- dried amorphous SiO2 surface exposing strained Si sites (free OH density 1.4 nm⁻²), reaction SiMe3(NMe2) → SiMe3* + NMe2* (opening one of the surface's Si-O bonds; SiMe3(NMe2) = (dimethylamino)trimethylsilane), 1.45 nm² surface unit cell, gas-phase pressure of 10 Pa: transition-state theory on HSE06-D3(BJ)//r²SCAN+rVV10 (remark: r2SCAN+rVV10 missed its lab check on sticking probabilities; a lower path may exist; an unconfirmed saddle; one patch of a glass that a learned potential made; the slab has a lower form; with estimated vibrations) base-10 logarithm of the per-site net rate in s⁻¹ at 150 °C, assuming no competing reactions 3.9, base-10 logarithm of the per-site net rate in s⁻¹ at 250 °C, assuming no competing reactions 4.3, base-10 logarithm of the per-site net rate in s⁻¹ at 350 °C, assuming no competing reactions 4.3, base-10 logarithm of the per-site net rate in s⁻¹ at 450 °C, assuming no competing reactions 4.1
- bare Mo(110) slab, reaction Ru(dmbd)(CO)3 → Ru(dmbd)(CO)2* + CO* (Ru(dmbd)(CO)3 = tricarbonyl(2,3-dimethylbutadiene)ruthenium), 1.12 nm² surface unit cell, gas-phase pressure of 10 Pa: transition-state theory on optB88-vdW//r²SCAN+rVV10 (remark: r2SCAN+rVV10 missed its lab check on sticking probabilities; a lower path may exist; the product can fall back, so it assumes a further step that takes 1 s) base-10 logarithm of the per-site net rate in s⁻¹ at 150 °C, assuming no competing reactions 0.6, base-10 logarithm of the per-site net rate in s⁻¹ at 250 °C, assuming no competing reactions 0.6, base-10 logarithm of the per-site net rate in s⁻¹ at 350 °C, assuming no competing reactions 0.5, base-10 logarithm of the per-site net rate in s⁻¹ at 450 °C, assuming no competing reactions 0.5
- amorphous Al2O3 film surface with an areal OH density of 7.2/nm², reaction O-H* + Mo(cht)(CO)3 → O-Mo(CO)3(cht·H)* (Mo(cht)(CO)3 = tricarbonyl(cycloheptatriene)molybdenum), 1.11 nm² surface unit cell, gas-phase pressure of 10 Pa: transition-state theory on rev-vdW-DF2//r²SCAN+rVV10 (remark: this method missed its lab check on sticking probabilities; a lower path may exist; includes a surface proton's move; one patch of a glass that a learned potential made; the product can fall back, so it assumes a further step that takes 1 s; the slab has a lower form; with estimated vibrations) base-10 logarithm of the per-site net rate in s⁻¹ at 150 °C, assuming no competing reactions -11.8, base-10 logarithm of the per-site net rate in s⁻¹ at 250 °C, assuming no competing reactions -12.5, base-10 logarithm of the per-site net rate in s⁻¹ at 350 °C, assuming no competing reactions -12.9, base-10 logarithm of the per-site net rate in s⁻¹ at 450 °C, assuming no competing reactions -13.2
- amorphous HfO2 film surface with an areal OH density of 6.7/nm², reaction O-[C3H9Si]* + HfCp(NMe2)3 → O-Hf(C5H5)(NMe2)2* + [C3H9Si]NMe2 (HfCp(NMe2)3 = (cyclopentadienyl)tris(dimethylamido)hafnium) at a full inhibitor layer of (dimethylamino)trimethylsilane (bound by SiMe3(NMe2) + H* → SiC3H9* + C2H7N; 2.5 per nm²), 1.19 nm² surface unit cell, gas-phase pressure of 10 Pa: transition-state theory on HSE06-D3(BJ)//r²SCAN+rVV10 (remark: not checked against measurements; a higher saddle may lie on the way; from a constrained structure, not a true saddle; one patch of a glass that a learned potential made; other bonds change too; the separated products may be too high; the true top may be higher; with estimated vibrations) base-10 logarithm of the per-site net rate in s⁻¹ at 150 °C, assuming no competing reactions -28.3, base-10 logarithm of the per-site net rate in s⁻¹ at 250 °C, assuming no competing reactions -24.2, base-10 logarithm of the per-site net rate in s⁻¹ at 350 °C, assuming no competing reactions -21.5